Computed values

PuCm6O12 in R-3 | r²SCAN | abs(m_spin) on Pu (SOC) 2.73 μ_B | magnitude of the Cm spin magnetic moment with spin-orbit coupling 6.03 μ_B | total spin moment (SOC included) 42.80 μB per formula unit
hexagonal ZrAgGa in P-62m, no. 189 | r²SCAN | shear modulus 62.7 GPa | elastic modulus 161 GPa | negative ratio of transverse to axial strain 0.28 | mass density 8.17 g cm⁻³ | bulk modulus B 124 GPa | universal anisotropy 0.85
C13SbN2H11Br2 in Cm | r2SCAN+rVV10 | hole effective mass along the b axis 5.9 m0 | effective mass of holes at an angle of 8° to [101] 6.2 m0 | effective mass of holes at an angle of 11° to [10−1] 12 m0
tetragonal ordered Cs1.5Rb0.5Te in P-4m2, no. 115 | r2SCAN+rVV10 | electron DOS mass m_de 0.33 m0 | N_C (300 K) 4.7e+18 per cm³ | energy separation between the two lowest conduction bands 0.56 eV | hole effective mass m_p* 3.1 m0 | valence band DOS mass 3.4 m0 | N_V (300 K) 1.6e+20 per cm³
rhombohedral Cs4ZnSb2 in R-3m, no. 166 | r2SCAN+rVV10 | average QTAIM atomic volume of Cs 45.4 Å3 | average QTAIM atomic volume of Zn 28.1 Å3 | average QTAIM atomic volume of Sb 64.7 Å3
Ni3CdN in Pm-3m | r²SCAN | free-carrier plasma frequency 3.58 eV | rms band velocity at the Fermi level 3.35 ×10⁵ m/s | ρλ 13.6 ×10⁻¹⁶ Ω m²
orthorhombic NH4Cl·NH3 in Pca21, no. 29 | r2SCAN+rVV10 shifted to the HSE06 gap | RI at 589 nm (along a) 1.44 | refractive index at 589 nm for light polarized along b 1.45 | n_c(589 nm) 1.45
tetragonal ordered Ga0.5Al0.5Se in I4/mcm, no. 140 | r²SCAN | atomic volume 23.9 Å³ per atom
tetragonal CaAg2P4O12 in P4/nbm, no. 125 | r²SCAN | shear modulus 30.8 GPa | elastic modulus 82.2 GPa | negative ratio of transverse to axial strain 0.33 | mass density 3.93 g cm⁻³ | bulk modulus B 82.9 GPa | universal anisotropy 0.64
monoclinic Mg2CdO3 in Cc, no. 9 | r²SCAN | bulk elastic modulus 118 GPa
monoclinic YSe2 in P21/c, no. 14 | r²SCAN | elastic constant C44 64.8 GPa | elastic constant C55 32.2 GPa | elastic constant C66 36.0 GPa | elastic constant C15 -0.2 GPa | elastic constant C25 1.8 GPa | elastic constant C35 3.4 GPa
monoclinic TiAu8Al2 in C2/m, no. 12 | r²SCAN | heat of formation -0.24 eV/atom